DFT results

a periodic (110) heterostructure of alternating B1-phase SrO and BaO layers (1 and 1 cation planes in turn, stress-free) was studied in HSE06 on r2SCAN+rVV10 geometries (remark: not checked against measurements), where its energy relative to 0.5 rock-salt SrO + 0.5 rock-salt BaO equals 96.7 meV per formula unit.